* amorphous HfO$_{2}$ with 6.7 OH/nm², reaction O-H* + ZrCp(NMe2)3 → O-Zr(C5H5)(NMe2)2* + HNMe2 (ZrCp(NMe2)3 = (cyclopentadienyl)tris(dimethylamido)zirconium) at a full inhibitor layer of (dimethylamino)trimethylsilane (bound by SiMe3(NMe2) + H* → SiC3H9* + C2H7N; 2.5 per nm²), less one molecule per cell,, 1.19 nm² supercell: optB88-vdW//r2SCAN+rVV10 (remark: not checked against measurements; one patch of a glass that a learned potential made) ΔE$_{r}$ for forming the adsorbed products from the non-interacting reactants -1.32 eV